Computed values

Interstitial N in MgO (Fm-3m) (charge -1) was studied in r2SCAN + T-matrix (remark: not checked against measurements; the defect's scattering is probably a little low; a weak resonance can come from the cell's size; rough, as an atom is too loosely held to be harmonic), where its resonance frequency for phonon scattering equals 2.8 THz.

Within optB88-vdW//rev-vdW-DF2, the carbon-depositing step CH3C* → CH3* + C* on silicon-terminated Mo5Si3(110) (remark: the same calculation in rev-vdW-DF2 missed its lab check) is found to have an activation energy (Ea) relative to the adsorbed reactant state of 2.33 eV.

Within detailed balance with unit sticking on rev-vdW-DF2, adsorbed CH3CH2CH3 on Si-terminated NiSi2(111) (remark: this method missed its lab check on binding energies) is found to have a log10(kd/s⁻¹) for desorption at 200 °C of 12.6, a log10(kd/s⁻¹) for desorption at 300 °C of 12.9 and a log10(kd/s⁻¹) for desorption at 400 °C of 13.2.

Within scalar-relativistic LDA, a pair of neutral Ti and Sn atoms in vacuum (lowest-lying state found, measured from the free-atom dissociation limit) (remark: not checked against measurements) is found to have a two-body interaction energy at 2 Å separation of -0.508 eV, a two-body interaction energy at 2.2 Å separation of -2.148 eV and a two-body interaction energy at 2.4 Å separation of -2.766 eV.

Within GGA-PBEsol, vanadium silicide (V5Si3) (I4/mcm) (relaxed using the r2SCAN functional) is found to have a ballistic-limit conductance per cross-sectional area, current crossing the (001) plane of 0.277 ×10¹⁵ S/m², a ballistic-limit conductance per cross-sectional area, current crossing the (100) plane of 0.304 ×10¹⁵ S/m², a ballistic-limit conductance per cross-sectional area, current crossing the (110) plane of 0.317 ×10¹⁵ S/m², a ballistic-limit conductance per cross-sectional area, current crossing the (101) plane of 0.297 ×10¹⁵ S/m² and a ballistic-limit conductance per cross-sectional area, current crossing the (111) plane of 0.304 ×10¹⁵ S/m².

the gas-phase dissociative ionization e⁻ + SeMe(SH) → SeMe⁺ + SH + 2 e⁻ was studied in PBE0-D3(BJ)//ωB97X-D3(BJ) (remark: not checked against measurements), where its thermochemical reaction threshold ΔE(0 K) equals 11.24 eV.

Within ωB97M-V//ωB97X-D3(BJ), the unimolecular gas-phase decomposition of the rearranged LaI3 monocation to LaI2 + I⁺ (remark: not checked against measurements; includes a large, rough spin-orbit shift) is found to have a ΔE_diss(0 K) of 5.53 eV.

Within transition-state theory on r2SCAN+rVV10, the reaction Mo(MeCp)(CO)2(NO) → C8H6MoNO3* + H* (by C-H scission; Mo(MeCp)(CO)2(NO) = dicarbonyl(methylcyclopentadienyl)(nitrosyl)molybdenum) on bare Cu(111) (0.88 nm² cell, gas at 10 Pa) (remark: this method missed its lab check on sticking probabilities; a lower path may exist; with estimated vibrations) is found to have a log10 of the attempt frequency for reaction from the adsorbed state in s⁻¹ at 250 °C of 12.5 and a log10(k/s⁻¹) from the adsorbed state at 250 °C of -1.6.

SiHF2* → SiF2* + H* on Ir(211) was studied in r2SCAN+rVV10//rev-vdW-DF2 (remark: not checked against measurements), where its ΔrE for separately adsorbed species equals -1.51 eV.

Within r2SCAN with spin–orbit coupling + Boltzmann transport with a constant mean free path, La2Ru3Ge5 (Ibam) (r2SCAN structure, axes c < a < b) (remark: the same calculation in r2SCAN missed its lab check; so anisotropic that a polycrystal's value can lie far from the mean) is found to have an ordinary RH (B ∥ a, B → 0, 295 K) of 5.47 ×10⁻¹⁰ m³/C, a 295 K ordinary Hall coeff. (low field, B along b, − for electrons, + for holes) of 64.5 ×10⁻¹⁰ m³/C, an initial slope dρ_H/dB of the ordinary Hall resistivity at 295 K for B ∥ c (negative if electron-like) of 0.653 ×10⁻¹⁰ m³/C and an ordinary ⟨RH⟩ (295 K, B → 0, orientation average) of 23.5 ×10⁻¹⁰ m³/C.

Within ωB97M-V//ωB97X-D3(BJ), the electron-impact fragmentation of TiFCl gas into the cation TiF⁺ and the atomic anion Cl⁻ (remark: not checked against measurements) is found to have a thermochemical reaction threshold ΔE(0 K) of 8.21 eV.

Within RPBE on rescaled rev-vdW-DF2 geometries, outward diffusion of H at the Si-terminated tetragonal WSi2(112) surface (1.2 H atoms/nm², from its most stable site up to 2.15 Å deep to that on the surface) (remark: not checked against measurements) is found to have a zero-point-exclusive overall barrier height of 0.54 eV.

gaseous NbCl4(NCO) (name: tetrachloro(isocyanato)niobium) was studied in ωB97M-V//ωB97X-D3(BJ), where its Nb-centred 4d character of the orbital holding the additional electron in the structurally relaxed anion equals 66 %, its Cl-centred 3p character of the orbital holding the additional electron in the structurally relaxed anion equals 27 %, its portion of the geometry-optimised anion's extra-electron orbital falling outside the shells occupied in the free atoms equals 7 % and its r_rms of the extra electron's orbital in the relaxed anion equals 1.6 Å.

Within harmonic transition-state theory on rev-vdW-DF2, the reaction CH3C* → CH3* + C* on Si-terminated tetragonal MoSi2(112) (remark: this method missed its lab check on barriers; the surface itself rearranges) is found to have a 300 °C reverse rate constant per site at unit coverages, log10(k/s⁻¹) of -3.3.

Within DD-PBE0, O at an interstitial site in amorphous In-Ga oxide (In:Ga = 1:2 at. ratio) (local structure when q = 0: peroxide unit, O–Ga/O–In = 1.95/2.20 Å for one O and 2.02/2.17 Å for the other) (remark: a learned potential made the glass; not checked against measurements, and a related check on crystals missed; one site in one model) is found to have an Ec − ε(0/2-) of 1.48 eV and an ε(0/2-) − Ev of 2.44 eV.

Within rev-vdW-DF2, the Si-terminated ZrSi2(021) slab with I substituted at one Si site 5.3 Å below the surface (axes c < a < b) (remark: this method missed its lab check on pure metals) is found to have an I_Si defect formation energy with chemical potentials fixed by gas-phase HI minus ½ H2 for I and the elemental solid for Si of 1.88 eV.

Within GGA-PBEsol, an interstitial Fe atom in beta-N4Si3 (lowest-energy structure on the migration pathway) (remark: not checked against measurements) is found to have a relaxation volume of the defect with charge 0 of 1.1 Å³.

Within ωB97M-V//r2SCAN+rVV10, the reaction O-H* + HfCp2Me2 → O-Hf(C5H5)2Me* + CH4 (HfCp2Me2 = bis(cyclopentadienyl)dimethylhafnium) at a full inhibitor layer of aniline (bound by aniline + OH* → C6H6N* + H2O; 4.2 per nm²), less one molecule per cell, on amorphous HfO2 with 6.7 OH per nm² (1.19 nm² cell) (remark: not checked against measurements; one patch of a glass that a learned potential made) is found to have a transition-state energy relative to the separated reactants of 1.26 eV, an activation energy Ea referenced to the adsorbed state of 2.18 eV and an ETS(inhibited) − ETS(uninhibited), each at its best site of 1.59 eV.

Within unimolecular rate theory on r2SCAN-D4//PBE0-D3(BJ), gaseous HfCpCl3 (p = 10 Pa, p(N2) = 100 Pa) (remark: the same calculation in ωB97M-V missed its lab check on main-group rates) is found to have a log10(k_max / s⁻¹) for total one-step unimolecular decomposition at 100 °C, with k_max an upper bound of -36.6, a log10(k_max / s⁻¹) for total one-step unimolecular decomposition at 200 °C, with k_max an upper bound of -24.5, a log10(k_max / s⁻¹) for total one-step unimolecular decomposition at 300 °C, with k_max an upper bound of -16.7, a log10(k_max / s⁻¹) for total one-step unimolecular decomposition at 400 °C, with k_max an upper bound of -11.2 and a minimum possible temperature for the overall single-step unimolecular decomposition rate to reach 0.01 s⁻¹ of 680 °C.

Within B3LYP-D4/C-PCM with no outer waters, aqueous [Ga(NO3)(H2O)5]²⁺ (octahedral, singlet, ligand bound by 1 O; ligand, in any protonation state: nitrate) is found to have a Ga–ligand bond length (O donor) of 1.992 Å, a shortest Ga–Ow bond distance of 1.983 Å and a longest Ga–O(H2O) bond of 2.008 Å.

Within HSE06 on r2SCAN geometries, an O atom (bonded to 3 Ga; 2.94 Å from the defect) at an O vacancy holding one H (charge +1; as H on metal; the missing O was bonded to 3 Ga; nearest metals Ga at 1.8 Å, Ga at 2.0 Å, Ga at 2.3 Å, Ga at 3.1 Å and Ga at 3.2 Å) in Ga2O3 with an amorphous structure (remark: such values missed their lab check; a learned potential made the glass) is found to have a ¹⁷O quadrupole coupling C_Q (eQV_zz/h) of 4.91 MHz.

Within LC-ωPBE-D3(BJ)/SMD//B3LYP-D4, the aqueous reaction H2O + SiH(OH)(SiH3)(SnH3) → Si(OH)2(SiH3)(SnH3) + H2 (undissociated molecules at 1 mol/L in pure water, no explicit solvent) (remark: checked against only a few measurements) is found to have a ΔG at 25 °C of -69.8 kJ mol⁻¹.

Within PBE0-D3(BJ)//ωB97X-D3(BJ), the gas-phase electron-impact dissociative ionization e + RuOF4 → RuF4⁺ + O + 2e (remark: not checked against measurements; a ground state's spin is unsure) is found to have a thermochemical reaction threshold ΔE(0 K) of 14.80 eV.

Within rev-vdW-DF2, the CH2CH* fragmentation step giving CH2* + CH* on a RhAl(110) slab with an Al/Rh mixed termination (remark: this method missed its lab check; the saddle has no imaginary mode on a rigid slab) is found to have an activation energy (Ea) relative to the adsorbed reactant state of 1.59 eV.